Simulation summary

Ta6W3Re (P21/m), (113) surface by r2SCAN → surface formation energy 3.0 J/m2
KPt4Si4 (I422), (310) surface by r2SCAN → surface formation energy 1.1 J/m2
Hf3Zr6O (Cmc21), (041) surface by r2SCAN → surface formation energy 1.9 J/m2
Ag2BeSiO4 (Pca21), (101) surface by r2SCAN (remark: may be polar) → surface formation energy 0.8 J/m2